Calculated properties

Cd₅ZnS₂Se₄ (P31m, no. 157), point defect S_Cd (q = 0) (next to 1 S and 3 Se), 36-atom supercell | r²SCAN | total magnetization of the cell: 1.999 μ_B | maximum atom-resolved spin moment: 0.603 μ_B
W₃MoSe₄Te₄ (P6̄m2, no. 187), point defect Se_Mo (q = 0), 48-atom supercell | mBEEF (remark: doubtful: the moment doesn't fit the electron count, so bands are partly filled on this k-mesh) | total magnetization of the cell: 0.658 μ_B | maximum atom-resolved spin moment: 0.310 μ_B
CsGaH₄ (Pnma, no. 62), point defect Csᵢ (q = 0), 48-atom supercell | r²SCAN+D4 (remark: doubtful: the moment doesn't fit the electron count, so bands are partly filled on this k-mesh) | total magnetization of the cell: 0.751 μ_B | maximum atom-resolved spin moment: 0.029 μ_B
TlMnAsI6 (P312), neutral As interstitial, 27-atom cell | PBEsol | total magnetization of the cell: 14 μ_B | maximum atom-resolved spin moment: 4.416 μ_B
UFe₂P₂ (P4/nmm, no. 129), point defect Mn_Fe (4-fold site), with 25% manganese | PBEsol | total magnetization of the cell: 0.000 μ_B | maximum atom-resolved spin moment: 0.000 μ_B
InGaAlN₃ (Cc, no. 9), point defect Si_N (next to 1 Al, 2 Ga and 1 In), with 16.7% silicon | MVS (remark: doubtful: the moment doesn't fit the electron count, so bands are partly filled on this k-mesh) | total magnetization of the cell: 0.680 μ_B | maximum atom-resolved spin moment: 0.156 μ_B
LuOBr, point defect Te_Br in a sheet, with 12.5% tellurium | PBEsol (remark: doubtful: the moment doesn't fit the electron count, so bands are partly filled on this k-mesh) | total magnetization of the cell: 0.778 μ_B | maximum atom-resolved spin moment: 0.448 μ_B
L12 CrPt3 (Pm-3m), Hf substituting for Pt, 1 in 24 | HSE06 (remark: doubtful) | total magnetization of the cell: 29.12 μ_B
InAl3As2Sb2 (Cmm2), neutral As vacancy, 32-atom cell | HSE06 (remark: doubtful) | total magnetization of the cell: 0.500 μ_B | maximum atom-resolved spin moment: 0.038 μ_B
VH₄O₂Cl₂ (C2/m, no. 12), point defect Clᵢ (q = 0), 45-atom supercell | r²SCAN (remark: not the ground state) | total magnetization of the cell: 14 μ_B | maximum atom-resolved spin moment: 2.277 μ_B
wurtzite-stannite Cu2ZnGeS4 (Pmn21), V substituting for Cu, 1 in 8 | PBEsol (remark: doubtful: the moment doesn't fit the electron count, so bands are partly filled on this k-mesh) | total magnetization of the cell: 3.777 μ_B | maximum atom-resolved spin moment: 2.174 μ_B
Cu₃GaAl₂Se₆ (C2, no. 5), point defect Co_Al (site 1 of 3), 1 in every 8 substituted | PBEsol | total magnetization of the cell: 2 μ_B | maximum atom-resolved spin moment: 1.708 μ_B
TiSnS₄ (P222₁, no. 17), point defect Al_Sn, 1 in every 4 substituted | rMS-RPBEl (remark: doubtful: it relaxed to a cell whose proportions differ from the given one's by over 8%) | total magnetization of the cell: 0.999 μ_B | maximum atom-resolved spin moment: 0.302 μ_B
Ba₂NbIrO₆ (Fm3̄m, no. 225), point defect Bi_Ba, 1 in every 8 substituted | r²SCAN (remark: doubtful) | total magnetization of the cell: 0.997 μ_B
C-type Lu₂Si₂O₇, point defect Bi_Si, 1 in every 8 substituted | r²SCAN | total magnetization of the cell: 1 μ_B | maximum atom-resolved spin moment: 0.355 μ_B
MnSn₄Te₅ (I4, no. 79), point defect Cuᵢ (q = 0), 30-atom supercell | LDA (remark: not the ground state; doubtful: the moment doesn't fit the electron count, so bands are partly filled on this k-mesh) | total magnetization of the cell: 14.83 μ_B | maximum atom-resolved spin moment: 4.576 μ_B
SnTi3O7 (P21/m), Bi substituting for Sn, 1 in 4 | LDA (remark: doubtful) | total magnetization of the cell: 0.000 μ_B | maximum atom-resolved spin moment: 0.000 μ_B
alpha-LaB₃O₆, point defect P_O (site 1 of 3), 1 in every 36 substituted | r²SCAN (remark: doubtful: the cell isn't fully relaxed) | total magnetization of the cell: 1 μ_B | maximum atom-resolved spin moment: 0.298 μ_B
Sb₄O₅Br₂ (P2₁/c, no. 14), point defect V_Sb (q = 0) (3-fold site), 44-atom supercell | r²SCAN+D3(BJ) | total magnetization of the cell: 1 μ_B | maximum atom-resolved spin moment: 0.174 μ_B
MgAl₂O₄ (Cmcm, no. 63), point defect W_Mg, 1 in every 6 substituted | PBEsol | total magnetization of the cell: 2 μ_B | maximum atom-resolved spin moment: 1.050 μ_B
Ag₂CdSiS₄ (Pmn2₁, no. 31), point defect Bi_S (site 1 of 3), 1 in every 16 substituted | vdW-DF2 (remark: doubtful: the moment doesn't fit the electron count, so bands are partly filled on this k-mesh) | total magnetization of the cell: 0.863 μ_B | maximum atom-resolved spin moment: 0.414 μ_B
B-Ta₂O₅ (C2/c, no. 15), point defect Se_Ta, 1 in every 12 substituted | TASK | total magnetization of the cell: 1.002 μ_B | maximum atom-resolved spin moment: 0.208 μ_B
Zn2PN3 (Cmc21), Se substituting for P, 1 in 6 | optPBE-vdW | total magnetization of the cell: 0.999 μ_B | maximum atom-resolved spin moment: 0.333 μ_B
CuH₃NCl (I2₁3, no. 199), point defect S_Cl, 1 in every 8 substituted | LDA | total magnetization of the cell: 0.999 μ_B | maximum atom-resolved spin moment: 0.199 μ_B